Calculated properties

chalcopyrite CdGeAs2 [I-42d], (110) slab, 8.6 Å slab
functional: PET-MAD-S 1.6 (machine-learned potential)
γ_surf: 0.59 J m-2

TaN [P-62m], (10-10) surface, 11.9 Å film
functional: MACE-MPA-0 (machine-learned potential)
γ_surf: 1.73 J m-2

FeCoB [Ima2], (010) slab, 5.0 Å slab
functional: PBEsol
γ_surf: 3.57 J m-2

PdTe2 [P-3m1], (11-20) surface, 10.1 Å film
functional: PET-OMAD-S (machine-learned potential)
γ_surf: 0.70 J m-2

HfPtSi2 [Pmc2_1], (010) slab, 20.4 Å slab
functional: LDA
remark: doubtful: it includes the strain energy of another functional's geometry
γ_surf: 2.76 J m-2

InScO3 [C2/m], (100) slab, 11.5 Å slab
functional: PBEsol
γ_surf: 0.99 J m-2

TiSi [Fm-3m], (110) slab, 3.6 Å slab
functional: PBE
γ_surf: 1.81 J m-2

ScAg2Al [Fm-3m], (110) slab, 9.2 Å slab
functional: PET-OMat-S (machine-learned potential)
γ_surf: 1.11 J m-2

In [Im-3m], (111) surface, 8.6 Å film
functional: PET-MAD-S 1.6 (machine-learned potential)
γ_surf: 0.35 J m-2
lab value: In (I4/mmm): mean surface energy = 0.63 J/m² (generally measured just below the melting point)

Ta2O5 [Pmmn], (010) surface, 6.5 Å film
functional: r2SCAN
γ_surf: 0.83 J m-2

Ga2AlP3 [P3m1], (11-20) slab, 5.7 Å slab
functional: LDA
γ_surf: 1.08 J m-2

BiRuO3 [R3c], (11-20) surface, 11.6 Å film
functional: r2SCAN
remark: doubtful: it includes the strain energy of another functional's geometry
γ_surf: 1.13 J m-2

4H-Ag, (0001) slab, 7.1 Å slab
functional: PBE
γ_surf: 0.84 J m-2
lab value: Ag (Fm-3m): mean surface energy = 1.14 J/m²

ZrAs2 [Pnma], (001) surface, 9.0 Å film
functional: PBEsol
γ_surf: 1.45 J m-2

LiGeSi [R3m], (11-20) slab, 7.7 Å slab
functional: PBE
γ_surf: 0.66 J m-2

CrFeB8 [P2/m], (110) slab, 7.4 Å slab
functional: MACE-MPA-0 (machine-learned potential)
γ_surf: 2.06 J m-2

RuGeO4 [Cmmm], (010) slab, 9.5 Å slab
functional: PBEsol
γ_surf: 1.51 J m-2

Si3C2Ge [Imm2], (100) slab, 7.8 Å slab
functional: PET-OMAD-S (machine-learned potential)
γ_surf: 1.63 J m-2

MoNi3 [Pmmn], (100) slab, 4.1 Å slab
functional: EAM (force field)
γ_surf: 1.64 J m-2

wurtzite GaAs [P6_3mc], (10-10) slab, 3.4 Å slab
functional: PET-OMAD-S+D3(BJ) (machine-learned potential)
γ_surf: 0.75 J m-2
lab value: GaAs (zinc-blende, F-43m): surface energy = 0.86 J/m² ((110) face)

rock-salt LuBi [Fm-3m], (001) surface, 12.3 Å film
functional: r2SCAN
γ_surf: 0.54 J m-2

CuGaS2 [P3m1], (11-20) surface, 3.8 Å film
functional: MACE-MPA-0 (machine-learned potential)
γ_surf: 0.23 J m-2

InAl3As4 [Cm], (010) slab, 4.1 Å slab
functional: PET-OMAD-S (machine-learned potential)
γ_surf: 0.60 J m-2

Ni2In3 [P-3m1], (0001) slab, 10.6 Å slab
functional: LDA
remark: doubtful: it includes the strain energy of another functional's geometry
γ_surf: 1.31 J m-2